[r²SCAN-D4//ωB97X-D3(BJ)] gaseous SiMe(SiH3), name: methyl(silyl)silicon (remark: not checked against measurements): IP_vert = 8.00 eV, first adiabatic ionization energy = 7.47 eV, vertical electron affinity = 1.33 eV, adiabatic electron affinity Eea = 1.54 eV, first VDE of the corresponding monoanion = 1.63 eV
[B2GP-PLYP-D3(BJ)//ωB97X-D3(BJ)] gaseous MnS2, name: manganese disulfide (remark: not checked against measurements): IP_vert = 9.11 eV, ionization energy (adiabatic, cation rearranged) = 8.15 eV, vertical electron affinity = 3.07 eV, adiabatic electron affinity Eea = 3.00 eV, first VDE of the corresponding monoanion = 3.07 eV
[PBE0-D3(BJ)//ωB97X-D3(BJ)] gaseous GaHCl2, name: dichlorohydridogallium: IP_vert = 11.32 eV
[CCSD(T)//ωB97X-D3(BJ)] gaseous OsH3, name: osmium trihydride (remark: not checked against measurements): IP_vert = 8.68 eV, first adiabatic ionization energy = 8.41 eV, vertical electron affinity = 0.95 eV
[B2GP-PLYP-D3(BJ)//ωB97X-D3(BJ)] gaseous ZnCl2(NMe3), name: dichloro(trimethylamine)zinc (remark: not checked against measurements): IP_vert = 10.13 eV, adiabatic ionization energy (AIE) with the cation as a loose complex of fragments = 8.53 eV, adiabatic electron affinity Eea = 0.40 eV, first VDE of the corresponding monoanion = 1.61 eV
[ωB97M-V//ωB97X-D3(BJ)] gaseous CF2I2, name: difluorodiiodomethane: IP_vert = 9.70 eV
[r²SCAN-D4//ωB97X-D3(BJ)] gaseous MoF3(NH2), name: amidotrifluoromolybdenum (remark: not checked against measurements): IP_vert = 8.36 eV, first adiabatic ionization energy = 7.89 eV, vertical electron affinity = 0.38 eV, adiabatic electron affinity Eea = 1.41 eV, first VDE of the corresponding monoanion = 2.27 eV
[ωB97M-V//ωB97X-D3(BJ)] gaseous Mo(NtBu)2Br, name: bromobis(tert-butylimido)molybdenum (remark: not checked against measurements): IP_vert = 7.77 eV, first adiabatic ionization energy = 7.34 eV, vertical electron affinity = 1.57 eV, adiabatic electron affinity Eea = 1.78 eV, first VDE of the corresponding monoanion = 1.80 eV
[r²SCAN-D4//ωB97X-D3(BJ)] gaseous MoCpF2, name: (cyclopentadienyl)difluoromolybdenum (remark: not checked against measurements; a ground state's spin is unsure): IP_vert = 7.54 eV, first adiabatic ionization energy = 6.93 eV, vertical electron affinity = 0.93 eV, adiabatic electron affinity Eea = 1.22 eV
[PBE0-D3(BJ)//ωB97X-D3(BJ)] gaseous As(OMe)2, name: dimethoxoarsenic (remark: not checked against measurements): IP_vert = 7.89 eV, first adiabatic ionization energy = 7.00 eV, vertical electron affinity = 0.59 eV, adiabatic electron affinity Eea = 0.88 eV, first VDE of the corresponding monoanion = 1.04 eV
[PBE0-D3(BJ)//ωB97X-D3(BJ)] gaseous HfBr, name: hafnium monobromide (remark: not checked against measurements; includes a large, rough spin-orbit shift): IP_vert = 6.96 eV, first adiabatic ionization energy = 6.84 eV
[PBE0-D3(BJ)//ωB97X-D3(BJ)] gaseous WO(OMe)2, name: dimethoxooxotungsten (remark: not checked against measurements): IP_vert = 7.28 eV, first adiabatic ionization energy = 7.12 eV, adiabatic electron affinity Eea = 0.51 eV, first VDE of the corresponding monoanion = 1.12 eV
[r²SCAN-D4//ωB97X-D3(BJ)] gaseous AlMe(nBu), name: butyl(methyl)aluminium (remark: not checked against measurements): IP_vert = 6.72 eV, vertical electron affinity = 0.35 eV, adiabatic electron affinity Eea = 0.79 eV, first VDE of the corresponding monoanion = 1.03 eV
[r²SCAN-D4//ωB97X-D3(BJ)] gaseous MnBr(CO)4, name: bromotetracarbonylmanganese (remark: not checked against measurements; the double hybrid and the other functionals disagree): IP_vert = 8.87 eV
[r²SCAN-D4//ωB97X-D3(BJ)] gaseous GaFCl2, name: dichlorofluorogallium (remark: this method's mean absolute error is over its lab check's limit): IP_vert = 11.73 eV
[PBE0-D3(BJ)//ωB97X-D3(BJ)] gaseous Cu(O2CH)2, name: bis(formato)copper (remark: not checked against measurements): IP_vert = 10.35 eV, first adiabatic ionization energy = 9.86 eV
[ωB97M-V//ωB97X-D3(BJ)] gaseous HfI3, name: hafnium triiodide (remark: not checked against measurements): IP_vert = 7.49 eV, first adiabatic ionization energy = 7.39 eV
[PBE0-D3(BJ)//ωB97X-D3(BJ)] gaseous AlMe2(OH), name: hydroxodimethylaluminium (remark: not checked against measurements): IP_vert = 9.70 eV, first adiabatic ionization energy = 9.03 eV
[PBE0-D3(BJ)//ωB97X-D3(BJ)] gaseous AlCl2(NMe3), name: dichloro(trimethylamine)aluminium (remark: not checked against measurements): IP_vert = 7.06 eV, first adiabatic ionization energy = 5.87 eV, vertical electron affinity = 0.43 eV, adiabatic electron affinity Eea = 1.17 eV, first VDE of the corresponding monoanion = 2.16 eV
[B2GP-PLYP-D3(BJ)//ωB97X-D3(BJ)] gaseous Rh(EtCp)2, name: bis(ethylcyclopentadienyl)rhodium (remark: not checked against measurements): IP_vert = 4.44 eV, first adiabatic ionization energy = 4.24 eV
[PBE0-D3(BJ)//ωB97X-D3(BJ)] gaseous SiMe2(OEt), name: ethoxodimethylsilicon (remark: not checked against measurements): IP_vert = 7.17 eV, first adiabatic ionization energy = 5.94 eV, vertical electron affinity = 0.22 eV, adiabatic electron affinity Eea = 0.84 eV, first VDE of the corresponding monoanion = 1.47 eV
[ωB97M-V//ωB97X-D3(BJ)] gaseous Hf(SiH3)(OMe)3, name: trimethoxo(silyl)hafnium (remark: not checked against measurements): IP_vert = 8.74 eV, first adiabatic ionization energy = 7.99 eV
[ωB97M-V//ωB97X-D3(BJ)] gaseous HfCp2(NH2)2, name: diamidobis(cyclopentadienyl)hafnium (remark: not checked against measurements): IP_vert = 7.59 eV, first adiabatic ionization energy = 7.27 eV
[r²SCAN-D4//ωB97X-D3(BJ)] gaseous CdO, name: cadmium monoxide (remark: not checked against measurements; the neutral has a lower form): IP_vert = 8.63 eV, first adiabatic ionization energy = 8.60 eV, adiabatic electron affinity Eea = 2.16 eV